At the DFT-r2SCAN level, a neutral Ta monovacancy (next to 12 Pd) in tetragonal Ta-Pd-Au compound Ta3Pd7Au2 in I4/mmm, no. 139 (24-atom cell) shows an average outward displacement of the defect's nearest neighbors of 0.014 Å and a displacement d_max of the most displaced host atom of 0.071 Å. According to DFT-PBEsol, orthorhombic palladium selenide (Pd3Se) in Cmcm, no. 63 has a density of states N(E) averaged over approximately E_F ± 0.2 eV of 0.422 states/eV per atom, a G_Hill of 33.25 GPa, an isotropic Young's modulus in the Voigt–Reuss–Hill (VRH) scheme of 92.16 GPa, a Poisson's ratio (Voigt–Reuss–Hill average) of 0.386, a v_L (polycrystal) of 4.143 km/s and a speed of sound (shear waves, polycrystal) of 1.787 km/s. At the DFT-PBEsol level, orthorhombic Y-Pd-Au-Al compound Y2PdAuAl4 in Amm2, no. 38 shows a formation energy of -0.8 eV atom⁻¹. According to DFT-r2SCAN, tetragonal Y-Zn-In compound Y2ZnIn (110) in P4/mmm, no. 123 (5.1 Å film) has a surface energy σ of 1.1 J m-2. According to vdW-DF-C09, a neutral O monovacancy (site 1 of 5) in orthorhombic calcium bismuth oxide (Ca4Bi6O13) in Amm2, no. 38 (46-atom cell, from the pure elements) (remark: doubtful: it includes the strain energy of another functional's geometry) has a defect formation energy of 1.9 eV. According to DFT-r2SCAN, the (110) facet of monoclinic barium zirconium oxide (Ba2Zr3O8) in C2/m, no. 12 (11.5 Å film) has a conduction band minimum below the vacuum level of 1.1 eV. At the DFT-r2SCAN level, Sb substituting for Sn (site 1 of 2) in Ge3Sn2SiN8 in Pm (1 in 4) shows a total spin moment m_s of the cell of 0.999 μ_B and a max. atomic spin moment m_s of 0.264 μ_B. At the DFT-HSE06 level, tetragonal La-Sc-Rh compound LaSc5Rh4 in P4/mmm, no. 123 shows a calculated bandgap energy of 0.0 eV. At the DFT (LDA) level, orthorhombic Ni2GeSi in Pmc21, no. 26 shows a density of states N(E) averaged over approximately E_F ± 0.2 eV of 0.298 states/eV per atom. According to DFT (LDA), the (101) surface of Ta3NbMn2 in P4/mmm (11.7 Å film) has a density of states N(E) averaged over approximately E_F ± 0.2 eV of 0.982 states/eV per atom. At the r2SCAN+D3(BJ)-ATM level, monoclinic indium telluride (In2Te5) in C2/m, no. 12 shows a CBM effective mass of 0.32 m0. At the r2SCAN+D3(BJ)+SOC level, the (111) surface of Fr2PdBr6 in Fm-3m (6.2 Å film) (remark: doubtful: it includes the strain energy of another functional's geometry) shows a surface energy σ of 0.1 J m-2.